DFT results

- YCeCl₅ (P2₁/m): r2SCAN+U formation enthalpy -2.6 eV per atom